DFT results

Crystal; Space group; System; Method; Remark; Result
CsVO3; No. 57; (010) facet; DFT (r2SCAN); -; surface formation energy 0.19 J m-2
GaTeI; No. 156; -; HSE06+D3; -; volume 33.4 Å^3/atom
Li5Sc4TiIr4TlSn5; No. 82; -; r2SCANh; without LO-TO splitting; highest optical phonon frequency at Γ 413 1/cm
Ge2AsSe; R-3m; -; DFT (r2SCAN); -; E_f 0.04 eV per atom
goethite (FeO(OH)); Pnma; -; r2SCAN+rVV10; -; "G-modulus 69 GPa; E 176 GPa"
SiN2S3O14; No. 150; -; BSE on r2SCAN; -; "N K-edge linear dichroism 25.54 Mb; energy of the first N K-edge peak below the conduction band minimum (BSE) 6.2 eV"
Al2Si2O7; No. 15; temperature: 300, mass of: Al, mass: 45.0; Boltzmann equation in r2SCAN, with Al's mass set to 45; -; "relative coherence contribution to the lattice thermal conductivity at 300 K (BTE, r2SCAN, one element's mass changed) 2.27 %; four-phonon contribution to the total scattering rate of heat-carrying phonons at 300 K with one element's mass modified (BTE, r2SCAN) 8.0 %; mean free path above which phonons carry half of the heat at 300 K (Boltzmann transport equation, r²SCAN, altered mass for one element) 136.8 nm; a-axis lattice thermal conductivity κ_lat at 300 K with mass substitution on one element (r2SCAN, phonon BTE) 18.82 W/m-K; b-axis lattice thermal conductivity at 300 K (BTE, r2SCAN) with the atomic mass of one element changed 19.14 W/m-K; r²SCAN Boltzmann transport lattice thermal conductivity κ_lat along c at 300 K with an artificial mass for one element 20.55 W/m-K"
NaInSb4; No. 22; -; r2SCAN+rVV10; -; volume 34.1 Å^3/atom
Sr3WO6; R-3c; temperature: 300; DFT (r2SCAN); -; "max. principal κ_L (300 K, BTE, r2SCAN) 4.26 W/m-K; isotropic average of the lattice thermal conductivity tensor at 300 K without isotopic disorder (phonon Boltzmann equation, r2SCAN meta-GGA) 4.13 W/m-K; four-phonon contribution to the total scattering rate of heat-carrying phonons at 300 K (BTE, r2SCAN) 6.6 %; Λ_50 at 300 K (phonon BTE, r2SCAN) 31.9 nm; lattice thermal conductivity along the a axis at 300 K from the Boltzmann transport equation with r2SCAN 4.26 W/m-K; κ_lat,b (300 K, BTE, r2SCAN) 4.26 W/m-K"
Te2Se; P2/c; temperature: 300, bands: hse06, carriers: holes, doping: 19; perturbation theory (r2SCAN); -; electronic relative permittivity ε_el provided to AMSET 11.6
Sc3PbBiTe; No. 186; -; r2SCAN, intrinsic part, bands filled at 300 K; -; "spin Hall conductivity (r2SCAN) -359 ħ/e S/cm; SHC for spin along the spin-current direction (r2SCAN) 255 ħ/e S/cm"
CaV2O5; No. 59; temperature: 300; Boltzmann equation in PET-OMat, on a structure that the potential relaxed and DFT didn't; -; "relative coherence contribution to the lattice thermal conductivity at 300 K (BTE, machine-learned potential) 7.69 %; fraction of the scattering of heat-carrying phonons arising from four-phonon (4ph) processes at 300 K in a Boltzmann transport calculation with a machine learning interatomic potential (MLIP) 10.5 %; MFP below which phonons contribute 50% of κ_lat at 300 K (ML potential, BTE) 6.5 nm; lattice contribution to the a-axis thermal conductivity at 300 K (MLFF + BTE) 4.08 W/m-K; lattice thermal conductivity along the b axis at 300 K from the Boltzmann transport equation with a machine-learning potential 4.94 W/m-K; lattice thermal conductivity along the c axis at 300 K (BTE, MLIP) 2.69 W/m-K"
K8NbMo7O24; Pm-3m; -; DFT (r2SCAN); -; "smallest principal plasma frequency ħω_p 4.61 eV; E_p,mid/E_p,max of the three principal plasma energies 1; solar absorptivity of a planar surface 42 %; light transmittance τ_v of a layer of thickness 10 nm under daylight illumination 97 %; −ε′/ε″ (633 nm) 1.45; R(633 nm) 55 %"
Sr8MnGe; P4/nmm; -; DFT (r2SCAN); -; "crystal density 2.91 g/cm³; cohesive energy per atom 2.32 eV per atom; DOS at the Fermi level 0.44 per eV per atom"
NaCaN4; I41/amd; -; DFT-PBEsol; -; E_f -0.34 eV per atom
IrTe2; Pnnm; -; r2SCAN+rVV10; -; magnetization M 0.00 μ_B/atom
CuIn; No. 191; -; r2SCAN+rVV10; -; "crystal density 8.19 g/cm³; energy above the lowest-energy combination of other phases 5 meV per atom; cohesive energy per atom 3.45 eV per atom; DOS at the Fermi level 0.32 per eV per atom"
FeB2; Pmmn; -; DFT (r2SCAN); -; "crystal density 5.64 g/cm³; energy above the lowest-energy combination of other phases 64 meV per atom; DOS at the Fermi level 0.18 per eV per atom"
Mo2Tc; No. 164; -; r2SCAN+rVV10; -; volume 15.1 Å^3/atom
calcite-type VBO3; -; -; r2SCAN+U+rVV10; -; E_f -2.64 eV per atom
SrLaMoTcO6; No. 4; -; r2SCAN+U with independent particles and r2SCAN+U's gap; -; "spread of the absorption onset energy E_onset between polarisations 0.27 eV; high-frequency dielectric constant ε_∞ in the independent-particle approximation 6.90; linear absorption coefficient at a wavelength of 589 nm 5.68 per μm; theoretical maximum solar cell efficiency for a film 30 nm thick 6.8 %"
ZrTi3; P6/mmm; (11-20) surface; DFT (r2SCAN); -; surface formation energy 1.97 J m-2
Pt3Cu2ZnH2; No. 123; temperature: 300; self-consistent phonons (a learned potential corrected by r2SCAN, on DFT's structure as the potential relaxed it when warm); -; "lowest static phonon frequency in the supercell at 300 K (SCPH, r2SCAN-corrected potential) 29 1/cm; static frequency of the softest cell-doubling mode at 300 K (SCPH, r2SCAN-corrected potential) 29 1/cm; static frequency of the lowest-lying zone-centre optic mode at 300 K by SCPH with an interatomic potential corrected to the r2SCAN level 52 1/cm; degree of anharmonicity at 300 K with zero-point vibrations included (SCPH, ML potential corrected to r2SCAN) 0.49; volume at 300 K from SCPH with an r2SCAN-corrected machine-learned potential 11.18 Å^3/atom; F_vib(300 K, SCPH, r2SCAN-corrected MLIP) -0.4 meV per atom"
Nd2Bi; No. 139; -; r2SCAN+rVV10; -; "G-modulus 33 GPa; E 83 GPa"